First-principles data

We ran r2SCAN molecular dynamics on the recoil ejection of TiH from the surface of pristine TiN(100) after an uptake of 2.8 H atoms nm⁻² (individual trajectory after a 8.873 eV surface-normal kick toward the vacuum on TiH as a whole, linked to the slab by 5 Ti–N bonds, its Ti located 1.74 Å below the uppermost atom, 0.71 nm² cell at 0 K) and found that its magnetisation integrated within the TiH group's atomic spheres at t = 8.8 fs is 0.00 Bohr magnetons, its magnetisation integrated within the TiH group's atomic spheres at t = 19.3 fs is 0.72 Bohr magnetons, its magnetisation integrated within the TiH group's atomic spheres at t = 29.8 fs is 1.24 Bohr magnetons, its magnetisation integrated within the TiH group's atomic spheres at t = 44.8 fs is 1.59 Bohr magnetons, its magnetisation integrated within the TiH group's atomic spheres at t = 64.3 fs is 1.95 Bohr magnetons and its magnetisation integrated within the TiH group's atomic spheres at t = 91.3 fs is 2.01 Bohr magnetons.